Computed values

LDA run on InCo2Mn (space group Fm-3m) finished: net magnetic moment = 1.05 μB per atom
PBEsol run on PtGdP (space group P-6m2), (11-20) face, 4.1 Å thick layer finished: net magnetic moment = 2.34 μB per atom
PBEsol run on Fe4Co3PtNi2 (space group P4mm), (110) surface, 8.0 Å film finished: net magnetic moment = 1.81 μB per atom
PBEsol run on GaNi8Pt2 (space group C2/m) finished: net magnetic moment = 0.31 μB per atom